When the Sc-Sc pair (ScTi–ScTi) in tetragonal strontium titanate in I4/mcm, No. 140 (charge 0) is calculated with r2SCAN (remark: such values missed their lab check, which had only other elements), the Sr 3d initial-state CLS (binding-energy scale, perfect-crystal reference) of one atom at a distance of 2.8 Å from the defect centre is -0.15 eV, the Ti 2p initial-state CLS (binding-energy scale, perfect-crystal reference) of one atom at a distance of 4.4 Å from the defect centre is -0.35 eV, the mean initial-state Sr 3d binding energy shift of 2 atoms at 4.8 Å from the defect centre, relative to the pristine crystal is 0.03 eV and the Sr 3d initial-state CLS (binding-energy scale, perfect-crystal reference) of one atom at a distance of 4.9 Å from the defect centre is -0.31 eV.